## BPO$_{4}$ (space group C2, No. 5)
MS2 results
remark: doubtful: it includes the strain energy of another functional's geometry
configurational energy (P3121 ordering taken as zero): 235.1 meV/atom